First-principles data

[r2SCAN] the Σ55 (9-52)[11-2] symmetric tilt grain boundary in bcc Mo: shortest Mo-Mo contact = 2.40 Å
[r2SCAN] amorphous phase of InGaZnO₄ (3 K/ps quench), In atom (bonded to 5 O; 3.69 Å from the defect) at an O vacancy (charge +2; the missing O was bonded to 1 In, 1 Ga and 2 Zn; nearest metals Ga at 1.9 Å, In at 2.1 Å, Zn at 2.5 Å, Zn at 2.5 Å and In at 3.7 Å) (remark: not checked against measurements; a learned potential made the glass; without the cell's charged background, about 0.2 eV higher per unit of positive charge; with the core hole its sign may differ): initial-state In 1s core-level shift (CLS) from the mean In binding energy in the defect-free film = -0.01 eV, In 1s binding energy shift in the initial-state approximation, relative to the same atom without the defect = -0.04 eV
[r²SCAN+rVV10] Pca2₁ HfO₂ with 6.25% La on cation sites, compensated by vacancies on 1.56% of O sites, (001)-oriented film, ε = -2% (biaxial), one Hf₃₀La₂O₆₃ special quasirandom structure, monodomain, x1 along the long cell axis, x3 along P referenced to fluorite (remark: not checked against measurements): elastic stiffness coefficient c44 (Voigt notation) = 95 GPa, elastic stiffness coefficient c55 (Voigt notation) = 95 GPa, elastic stiffness coefficient c66 (Voigt notation) = 137 GPa
[LAK on r²SCAN geometries] amorphous ternary oxide containing indium and gallium in a mole ratio of 1 to 5, O atom (neighbours Ga at 1.94 Å (which has 3 O), Ga at 1.97 Å (5 O), In at 2.22 Å (6 O), In at 2.34 Å (5 O); 2.84 Å from the defect) at an O vacancy (charge +1; the missing O was bonded to 1 In and 2 Ga; nearest metals Ga at 1.5 Å, Ga at 2.5 Å, In at 2.6 Å, In at 3.4 Å and Ga at 3.6 Å) (remark: a learned potential made the glass; this form is never the stable one in HSE06): s-orbital spin population in the atom's PAW sphere = 0.008 electrons, p component of the local spin magnetization in the PAW sphere = 0.047 electrons